Q: What does DFT-r2SCAN give for Ga8Cu3Lu3 [Immm, no. 71]?
A: The formation energy is -0.47 eV per atom.

Q: What does DFT-HSE06 give for monoclinic VAg3O4?
A: The computed band gap is 1.98 eV.

Q: What does DFT-r2SCAN give for Ni7CoGe8 [P-1, no. 2]?
A: The shear modulus is 70 GPa and the Young's modulus is 181 GPa.

Task: estimate the RPBE result for a (101)-oriented L10 PtCo surface [P4/mmm, no. 123].
Answer: adsorption energy of H by RPBE -0.27 eV, adsorption energy of S by RPBE -1.366 eV and adsorption energy of H less that of S by RPBE 1.09 eV

Task: estimate the DFT-r2SCAN result for Rb2Ga2B2P4O18H2 [P-1, no. 2].
Answer: depth of the self-trapped hole's level 3.00 eV and hole self-trapping energy 1.20 eV

Task: estimate the DFT-HSE06 result for Ga2SiS [P-4m2].
Answer: formation energy -0.29 eV per atom

Task: estimate the r2SCAN+rVV10 result for the (010) surface of YAl3N4 [Cm] (atoms: as cut).
Answer: semilocal ionisation energy 4.76 eV and semilocal electron affinity 1.80 eV

Q: What does DFT-r2SCAN give for zircon VErO4?
A: The electronic permittivity by r2SCAN is 4.01.